DFT results

crystal, system, method, remark, result
He + Br system (two neutral atoms in free space), "lowest-lying state found, measured from the free-atom dissociation limit", scalar-relativistic r2SCAN, not checked against measurements, interatomic potential energy U(r) at r = 0.7 Å 62.25 eV; interatomic potential energy U(r) at r = 0.8 Å 38.61 eV; interatomic potential energy U(r) at r = 0.9 Å 25.16 eV; interatomic potential energy U(r) at r = 1 Å 17.19 eV; interatomic potential energy U(r) at r = 1.1 Å 11.94 eV; interatomic potential energy U(r) at r = 1.2 Å 8.389 eV
pristine Si(100) with tilted dimers in a p(2×2) arrangement, "B2H6 adsorbed, 1.18 nm² of surface per supercell", transition-state theory on optB88-vdW//r2SCAN+rVV10, not checked against measurements, "Ea(molecular desorption, 250 °C) in the Arrhenius rate law 0.36 eV; log10 of the first-order rate constant for molecular desorption in s⁻¹ at 150 °C 11.1; log10 of the first-order rate constant for molecular desorption in s⁻¹ at 250 °C 11.9; log10 of the first-order rate constant for molecular desorption in s⁻¹ at 350 °C 12.5; log10 of the first-order rate constant for molecular desorption in s⁻¹ at 450 °C 12.9"
amorphous InGaZnO4 of low density (5.53 g/cm³), "Zn atom (neighbours O at 2.01, 2.06, 2.11, 2.16 and 2.28 Å; nearest metal Zn at 2.91 Å; 5.28 Å from the defect) at an O vacancy holding one H (charge 0; as H on metal; the missing O was bonded to 1 In, 1 Ga and 2 Zn; nearest metals Ga at 1.9 Å, Zn at 2.0 Å, In at 2.2 Å, Zn at 2.7 Å and Ga at 3.5 Å)", DFT-r2SCAN, a learned potential made the glass; it may ionize in a larger cell; this form is never the stable one in HSE06, s-orbital spin population in the atom's PAW sphere 0.006 electrons; np↑ − np↓ within the atomic PAW sphere 0.004 electrons; nd↑ − nd↓ in the atom's PAW sphere 0.001 electrons
m-HfO2, "point defect V_O, charge -1, spin 1/2, on the O site with 4 Hf at a mean 2.20 Å, about C1 symmetry, nucleus: Hf with 6 O at 2.02 to 2.29 Å, 3.27 Å from the atom with the most spin", DFT-HSE06, "hardly checked against measurements for such a metal; the orbital term is left out, and may be large; the isotropic part lacks core polarization", ¹⁷⁷Hf isotropic hyperfine parameter a_iso -4.31 MHz; axial part (A∥ − A_iso)/2 of the ¹⁷⁷Hf hyperfine tensor 3.47 MHz
"model SiOCH (amorphous SiO2, methylated, Si-CH3: 2.8/nm², OH: 1.4/nm²) after the step MoO2Br2 + O-H* → O-MoO2Br* + HBr", "H2 adsorbed, 1.45 nm² of surface per supercell", transition-state theory on ωB97M-V//r2SCAN+rVV10, not checked against measurements; one patch of a glass that a learned potential made; the slab may have a lower form, log10 of the first-order rate constant for molecular desorption in s⁻¹ at 150 °C 12.5; log10 of the first-order rate constant for molecular desorption in s⁻¹ at 250 °C 12.5; log10 of the first-order rate constant for molecular desorption in s⁻¹ at 350 °C 12.4; log10 of the first-order rate constant for molecular desorption in s⁻¹ at 450 °C 12.4
a free-standing (010) film of 6 cation layers cut from antipolar orthorhombic (Pbca) ZrO2, "indexed on a 10.1 × 5.3 × 5.1 Å cell, at -1.5% biaxial strain, bare", r2SCAN+rVV10, not checked against measurements, "avg. cation Bader charge, cation layer no. 1 from surface, avg. of both faces 2.59 e; avg. cation Bader charge, cation layer no. 2 from surface, avg. of both faces 2.67 e; avg. cation Bader charge, cation layer no. 3 from surface, avg. of both faces 2.67 e"
H-atom loss on electron ionization of gaseous BHCl2 (products: BCl2⁺ + H + 2 e⁻), -, ωB97M-V//ωB97X-D3(BJ), not checked against measurements, 0 K thermochemical limit for the reaction 11.72 eV
dissociative electron capture by gaseous SnF4(C2H4) to give SnF3(C2H4) + F⁻, -, ωB97M-V//ωB97X-D3(BJ), not checked against measurements, 0 K thermochemical limit for the reaction 1.27 eV